L12 MgAg3, (100)-oriented surface, outermost layer 2 Ag, subsurface MgAg by DFT (r2SCAN) -> workfunction 4.14 eV